First-principles data

LDA predicts that the (110) face of chalcopyrite InCuSe2 (4.2 Å thin film) has a conduction band minimum below the vacuum level of 4.16 eV. Experiment gives InCuSe2 (chalcopyrite, I-42d) an electron affinity of 4.58 eV (300 K).